Calculated properties

Within r²SCAN+rVV10, an O atom (in C3H6O2; bonded to H and C) of reacted EtCOOH (turned into C4H9O2 (with CH3 from the slab, on Si)) on α-cristobalite SiO2(101) slab terminated by 2.4 Me3SiO and 2.4 OH groups per nm² of surface (coverage 0.61 per nm²) (remark: one of several forms of this termination; other products may be lower) is found to have an O–H bond length of 0.96 angstrom, an O–C bond length of 1.42 angstrom and a vertical distance above the highest heavy atom of the adsorbate-free surface of 0.9 angstrom.